Calculated properties

thermal ALD of WSi2 on Si-terminated tetragonal WSi2(112) from WF6, then SiHCl3, then H2, doses: 10 Pa for 2 s then 100 Pa for 10 s then 100 Pa for 10 s, with 5 s purges by a mean-field microkinetic model on RPBE//rev-vdW-DF2 (worse than guessing on published processes) (remark: this model missed its lab check; some by-products' volatility is assumed; saturation is unsure, as dense layers rebuild the surface; no growth of WSi2; that may be false, as this functional puts deposition too far uphill) → net growth per cycle (GPC) of Si at 400 °C 0.00 atoms/nm², net growth per cycle (GPC) of W at 400 °C 0.00 atoms/nm²
amorphous In-Zn oxide (In:Zn = 5:1), O atom (bonded to 3 In; 2.98 Å from the defect) at an O vacancy holding one H (charge -1; as H on metal; the missing O was bonded to 3 In; nearest metals In at 1.9 Å, In at 2.0 Å, In at 2.4 Å, In at 2.7 Å and Zn at 4.0 Å) by r2SCAN meta-GGA (remark: not checked against measurements; a learned potential made the glass; the structure isn't a minimum in HSE06; it may ionize in a larger cell; metals trap two of the electrons, and in HSE06 such forms are almost never as stable as charge +1; without the cell's charged background, about 0.2 eV higher per unit of positive charge; with the core hole its sign may differ) → initial-state O 1s core-level shift (CLS) from the mean O binding energy in the defect-free film -0.34 eV, O 1s BE shift (initial state only, same atom, defective minus pristine) 0.10 eV
CH₂CCH/Cu(111) by optB88-vdW//rev-vdW-DF2 (remark: the same calculation in rev-vdW-DF2 missed its lab check) → E_f (vs. CH₄(g), H₂(g)) 4.47 eV
the gas-phase dissociative ionization e⁻ + SiHClI2 → SiHClI + I⁺ + 2 e⁻ by B2GP-PLYP-D3(BJ)//ωB97X-D3(BJ) (remark: not checked against measurements) → 0 K thermochemical limit for the reaction 13.30 eV
dried amorphous SiO2, with strained, exposed Si and 1.4 free OH per nm², reaction O-H* + Ru(tmm)(CO)3 → O-Ru(CO)3(tmm·H)* (Ru(tmm)(CO)3 = tricarbonyl(trimethylenemethane)ruthenium), 1.45 nm² cell, gas at 10 Pa by transition-state theory on rev-vdW-DF2//r2SCAN+rVV10 (remark: this method missed its lab check on sticking probabilities; a lower path may exist; one patch of a glass that a learned potential made; the product can fall back, so it assumes a further step that takes 1 s; the saddle covers only part of the step; the saddle may be that of another motion; the slab has a lower form) → log10(r_net / s⁻¹) per site at 150 °C, competing reactions neglected -6.4, log10(r_net / s⁻¹) per site at 250 °C, competing reactions neglected -7.8, log10(r_net / s⁻¹) per site at 350 °C, competing reactions neglected -8.8, log10(r_net / s⁻¹) per site at 450 °C, competing reactions neglected -9.4
sphalerite-type Al₀.₇₅Sc₀.₂₅N with Si occupying 12.5% of the cation sublattice and compensating vacancies occupying 4.17% of it, zero external stress, random alloy modelled by one Al₂₈Sc₁₂Si₆N₄₈ SQS by r2SCAN+rVV10 (remark: not checked against measurements) → unit-cell dimension a 4.469 Å
SiCl₄ on hydroxyl-covered α-Al₂O₃ (11̄02) with μ1-OH and bridging OH densities of 4.1 and 4.1 nm⁻², respectively, 0.82 intact molecules per nm² by r2SCAN+rVV10 (remark: at best metastable, as a reacted form is lower in r2SCAN+rVV10) → d_min(Cl_ads-Al_surf) 2.33 Å, d_min(Si_ads-O_surf) 1.66 Å, shortest H···Cl hydrogen-bond distance (surface O-H donor) 2.25 Å, largest change in d(Si–Cl) from the free to the adsorbed molecule 0.353 Å
a-SiCN:H with 39 at.% H (modeled as Si₃₆N₂₂C₂₈H₅₄), reaction Si-C + NH3 → Si-NH2 + H-C of one molecule with one Si-C bond, for the bond with the lowest-lying transition state identified by r2SCAN on r2SCAN+rVV10 geometries (remark: barely checked against measurements; the glass is a bond-switching model; probably about 0.2 eV too low, to judge by coupled cluster on molecules) → reaction barrier measured from the molecule's most stable state beside the bond 0.89 eV
reaction Al(CH3CH(CH2)CH3)3* → Al(CH3CH(CH2)CH3)2* + CH3CH(CH2)CH3* on Al-terminated γ-TiAl(110) by rev-vdW-DF2 (remark: this method missed its lab check) → activation barrier relative to the adsorbed reactant 0.03 eV, apparent activation barrier, referenced to the gas-phase reactant -1.09 eV
rutile SnO₂(110) fluorinated to a coverage of 9.3 F atoms/nm², reaction Sn* + 4 F* + HCOOH(g) → Sn vacancy + SnF3(HCOO)(g) + HF(g) at a top Sn atom (originally bonded to 5 O and 1 F), surface area of 1.29 nm² per cell by RPBE//r2SCAN+rVV10 (remark: r2SCAN+rVV10 missed its lab check on which materials etch; sensitive to the slab's thickness) → net reaction energy per atom removed 2.65 eV
gas-phase reaction CH3CH(CH3)NHCCH → CH3CHCH2 + CHCNH2 by ωB97M-V//PBE0-D3(BJ) (remark: not checked against measurements) → ΔHr(T = 298 K) 79.2 kJ mol⁻¹
the reaction Ir(MeCp)(chd)* → Ir(cyclo[C(CH2)CHCHCHCH])(chd)* + H* on Ir(111), chd: 1,3-cyclohexadiene by harmonic transition-state theory on rev-vdW-DF2 (remark: this method missed its lab check on barriers) → base-10 logarithm of the forward reaction rate constant in s⁻¹ at 200 °C 7.7, base-10 logarithm of the forward reaction rate constant in s⁻¹ at 300 °C 8.8, base-10 logarithm of the forward reaction rate constant in s⁻¹ at 400 °C 9.5, log10 of the reverse reaction rate per site in s⁻¹ at unit coverages and 300 °C -15.4, log₁₀ of the surface reaction probability per collision from the gas phase at 300 °C -0.1
2H-molybdenum disulphide, arsenic-for-molybdenum substitution by G₀W₀@r2SCAN + r2SCAN+rVV10 relaxation energies (remark: a charge may not be stable; not converged with the cell's size; not checked against measurements) → charge-state transition level (-1/-2) referenced to the VBM 1.38 eV
wurtzite AlN doped with 16.7% Fe on the cation sites, zero external stress, random alloy modelled by one Al₄₀Fe₈N₄₈ SQS by HSE06 hybrid DFT (remark: the same calculation in r2SCAN+rVV10 missed its lab check; an electronic state is unsure) → squared thickness-mode coupling factor k_t² 5.9 %
gaseous InOBr, name: bromooxoindium by ωB97M-V//ωB97X-D3(BJ) → proportion of O 2p character in the vertically ionised molecular orbital 89 %, proportion of In 5p character in the vertically ionised molecular orbital 7 %, r_rms of the orbital vacated on vertical ionisation 1.1 Å
decomposition of SiClN(CH₃)₂* to N(CH₃)₂* + SiCl* on the Si-terminated (101̄1) facet of hexagonal-phase MoSi₂ by RPBE//rev-vdW-DF2 (remark: the surface itself rearranges) → activation barrier relative to the adsorbed reactant 0.35 eV